DFT results

1. Ca4Cu intermetallic (#221): DFT-r2SCAN mean Bader basin volume (Ca) 29.2 Å³, mean Bader basin volume (Cu) 68.7 Å³
2. ThPo2 (#164): r2SCAN+rVV10 electron mass (in the ab plane) 0.68 m_e, electron mass (along c) 15 m_e